{"compound": "Hf3NiGe2", "space_group": "Pnma", "method": "MACE-MPA-0 (machine-learned potential)", "lowest zone-centre optic mode frequency (negative when imaginary) [cm⁻¹]": 44.98}
{"compound": "RhPd4Ni4", "space_group": "I4/mmm, #139", "system": "(100) facet, 7.9 Å film", "method": "HSE12", "theoretical E_gap [eV]": 0.00}
{"compound": "calcium indate", "space_group": "Cmcm, #63", "system": "fluorine-for-oxygen substitution (next to 2 Ca and 3 In), 1 in 16", "method": "DFT-PBEsol", "theoretical largest energy gap near the Fermi level [eV]": 1.487, "theoretical occupied-unoccupied gap [eV]": 0.000, "lab value": "undoped CaIn2O4 (Pnma): band gap = 3.2 eV (powder, approximate, RuO2-loaded photocatalyst)"}
{"compound": "SnPtS3Se", "space_group": "Cm, #8", "system": "neutral tin-on-platinum antisite, 36-atom cell, from the pure elements", "method": "r2SCAN+D3(BJ)", "formation enthalpy [eV]": -0.35}
{"compound": "Nb2MoW3Cr2N4", "space_group": "I4mm, #107", "method": "DFT-PBEsol", "density ρ [g/cm³]": 11.77, "mean nearest-neighbour distance [Å]": 2.080, "length of lattice vector a [Å]": 4.295, "cell length c [Å]": 15.19, "average distance from Mo to the nearest atom [Å]": 2.155, "average distance from W to the nearest atom [Å]": 2.047}
{"compound": "La4Zn4Si3Ge", "space_group": "C2, #5", "method": "DFT-HSE06", "remark": "doubtful: the cells may differ in a second way, such as a distortion that only some of them made, so their differences needn't come from the stated change", "ΔH_mix relative to LaZnSi (I-4m2) and LaZnGe (I-4m2) [meV per atom]": 0.064}
{"compound": "K6CuSi2O8", "space_group": "P-1", "system": "P substituting for O (site 4 of 4), 1 in 16", "method": "r2SCAN+D4", "total spin magnetic moment of the cell [μ_B]": 3, "max. atomic spin moment ms [μ_B]": 0.614}
{"compound": "YAl6", "space_group": "P4/nbm, #125", "method": "WC", "mean density of states in a window of roughly ±0.4 eV centred on EF [states/eV per atom]": 0.290}
{"compound": "zinc silicate", "space_group": "I-42d, #122", "system": "palladium-for-zinc substitution, 1 in 12", "method": "DFT (LDA)", "total spin magnetic moment of the cell [μ_B]": 1.999, "max. atomic spin moment ms [μ_B]": 1.271}
{"compound": "ordered Cs0.2Rb0.8Br", "space_group": "Immm, #71", "system": "(001) facet, 12.2 Å film", "method": "HSE12s", "theoretical lowest direct band-gap energy E_dir [eV]": 4.855}
{"compound": "LaRu2Sb2", "space_group": "P4/nmm", "system": "neutral Ru vacancy (5-fold site), 30-atom cell, from the pure elements", "method": "PET-OMAD-S (machine-learned potential)", "formation enthalpy [eV]": -0.35}
{"compound": "CaCu4Zn2", "space_group": "I4/mmm, #139", "system": "(101) facet, 3.9 Å film", "method": "DFT-HSE06", "remark": "doubtful", "work function Φ [eV]": 4.15}
{"compound": "Sr2Au3AgGa4", "space_group": "P-4m2, #115", "method": "DFT-HSE06", "mean density of states in a window of roughly ±0.4 eV centred on EF [states/eV per atom]": 0.394}
{"compound": "CsTlO2", "space_group": "R-3m, #166", "system": "neutral thallium-on-cesium antisite, 28-atom cell, from the pure elements", "method": "DFT-HSE06", "remark": "doubtful: it includes the strain energy of another functional's geometry", "formation enthalpy [eV]": 0.93}
{"compound": "Ca4Ag3Bi", "space_group": "R-3m, #166", "method": "SOGGA", "mean atomic volume [Å3/atom]": 25.4}
{"compound": "Ni2GaGeO6", "space_group": "R3, #146", "system": "neutral gallium vacancy defect, 40-atom cell", "method": "DFT-r2SCAN", "mean density of states in a window of roughly ±0.4 eV centred on EF [states/eV per atom]": 0.135, "degree of spin polarisation around EF [%]": 80.23, "total spin magnetic moment of the cell [μ_B]": 9, "max. atomic spin moment ms [μ_B]": 1.478}
{"compound": "TaW2Mo3", "space_group": "P4/mmm", "system": "V substituting for Ta, 1 in 4", "method": "DFT-r2SCAN", "mean density of states in a window of roughly ±0.4 eV centred on EF [states/eV per atom]": 0.469}
{"compound": "Ga8Sn", "space_group": "I4/mmm, #139", "method": "DFT-r2SCAN", "length of lattice vector a [Å]": 8.681, "cell length c [Å]": 4.562, "density ρ [g/cm³]": 6.535, "mean nearest-neighbour distance [Å]": 2.815, "separation of the closest pair of atoms [Å]": 2.748}
{"compound": "skutterudite SrRu4Sb12", "system": "gallium-for-antimony substitution, 1 in 24", "method": "BEEF-vdW", "mean density of states in a window of roughly ±0.4 eV centred on EF [states/eV per atom]": 0.454}
{"compound": "Ta2AgCuAl2", "space_group": "Pm, #6", "system": "niobium-for-tantalum substitution (next to 2 Ag, 7 Al, 3 Cu and 4 Ta), 1 in 12", "method": "DFT-r2SCAN", "remark": "doubtful: the average over energy may be far from the value at the Fermi level itself, and can even change the other way", "mean density of states in a window of roughly ±0.4 eV centred on EF [states/eV per atom]": 0.572}
{"compound": "Fe4Ni3", "space_group": "R3m", "method": "DFT-PBEsol", "mean atomic volume [Å3/atom]": 10.9}
{"compound": "Na2TlPO4", "space_group": "I-42m", "system": "(100) surface, 14.1 Å film", "method": "DFT (LDA)", "electron affinity [eV]": 3.67}
{"compound": "In7P6As", "space_group": "Imm2, #44", "system": "sulfur-for-phosphorus substitution (site 3 of 3), 1 in 12", "method": "DFT-r2SCAN", "remark": "doubtful", "ΔE_sub [eV]": 0.18}
{"compound": "Sr2CaNbO6", "space_group": "P2_1/c, #14", "system": "neutral niobium vacancy defect, 40-atom cell", "method": "HSE03", "mean density of states in a window of roughly ±0.4 eV centred on EF [states/eV per atom]": 0.123}
{"compound": "CaScNi2Al4", "space_group": "Amm2, #38", "system": "(010) facet, 8.0 Å film", "method": "DFT-HSE06", "theoretical E_gap [eV]": 0.00}
{"compound": "La3Y5S8", "space_group": "R-3m, #166", "system": "neutral sulfur vacancy defect (next to 3 La and 3 Y), 32-atom cell", "method": "HSEsol", "mean density of states in a window of roughly ±0.4 eV centred on EF [states/eV per atom]": 0.408}
{"compound": "ZrIrP", "space_group": "Pnma", "system": "Te substituting for P, 1 in 8", "method": "DFT-PBEsol", "ΔE_sub [eV]": 2.88}
{"compound": "InGa2BP4", "space_group": "Pm, #6", "method": "r2SCAN+D3(BJ)", "theoretical E_gap [eV]": 0.94}
{"compound": "Cu2InAlTe4", "space_group": "I-4, #82", "system": "(100) facet, 12.2 Å film", "method": "r2SCAN+D4", "surface energy [J m⁻²]": 0.71}
{"compound": "VPt3S4Se4", "space_group": "Pm, #6", "system": "2D form, 2 layers", "method": "DFT-r2SCAN", "net spin moment [μB/atom]": 0.08}
{"compound": "La2CoAlO6", "space_group": "R-3", "method": "DFT-r2SCAN", "mean atomic volume [Å3/atom]": 10.9}
{"compound": "Ca3Y", "space_group": "P4/nmm, #129", "system": "(101) facet, 11.1 Å film", "method": "DFT-r2SCAN", "mean density of states in a window of roughly ±0.2 eV centred on EF [states/eV per atom]": 1.347}